DFT results

According to DD-PBE0 on HSE06 geometries, a Sn$_{\mathrm{Hf}}$-Sn$_{\mathrm{Hf}}$ pair in monoclinic hafnia (charge +1, spin 1/2, about C1 symmetry, nucleus: Hf with 7 O at 2.03 to 2.21 Å, 2.18 Å from the atom with the most spin) (remark: the isotropic part lacks core polarization) has an isotropic hyperfine coupling constant of ¹⁷⁷Hf of -16.0 MHz and a ¹⁷⁷Hf dipolar HFC A$_{dip}$ (A∥ = A$_{iso}$ + 2A_dip) of -0.65 MHz.